First-principles data

| crystal | space group | system | functional | remark | result | lab value |
|---|---|---|---|---|---|---|
| Mg2Sn2As3 | R3m | neutral Mg vacancy (3-fold site), 28-atom cell | DFT (PBE) | - | average nearest-neighbor outward relaxation at the defect site -0.018 Å; largest displacement magnitude among host-lattice atoms 0.259 Å | - |
| Ca1 Cd1 Cu2 O8 Sn4 | I4mm | - | PBE+D3(BJ) | doubtful | DOS within ~0.4 eV of E_F 0.237 states/eV per atom | - |
| Hf3W3C5N | P31m | - | r2SCAN meta-GGA | - | formation enthalpy -0.36 eV/atom | - |
| FeSi-type osmium monosilicide | - | - | HSE06 hybrid DFT | - | calculated minimum direct band gap 1.209 eV | band gap 0.34 eV (cubic) |
| As1 I2 Sr2 Tl1 | P-6m2 | As_Tl^0, +0.75% biaxial strain in the (0001) plane of the ordered structure, 24-atom supercell, referenced to the pure elements | DFT (PBEsol) | doubtful: it includes the strain energy of another functional's geometry | E_form 2.68 eV | - |
| tantalum tin selenide TaSnSe4 | P2/m | - | vdW-DF-C09 | - | DOS within ~0.2 eV of E_F 0.447 states/eV per atom | - |
| PtCuAl4 intermetallic | I422 | Fe_Al, 1 out of 16 | DFT (PBE) | - | DOS within ~0.4 eV of E_F 0.437 states/eV per atom; spin polarization P close to the Fermi level -12.53 %; net spin magnetization integrated over the cell 2.545 μB; maximum site-projected spin moment 2.595 μB | - |
| Br3 Cl1 Cs6 O1 | R-3c | - | r2SCAN meta-GGA | - | enthalpy of mixing ΔH_mix from the R-3c end members Cs6OCl4 and Cs6OBr4 -4.997 meV/atom | - |